Computed values

B4P2AsSb (space group Pmm2) was studied in GLLB-SC, where its electron effective mass equals 0.31 m₀.
Within PET-OMat-S (machine-learned potential), Ta<sub>2</sub>ZnSi (space group Pmmm) is found to have a lowest ω<sub>opt</sub>(Γ) (< 0 if imaginary) of 24.74 cm⁻¹.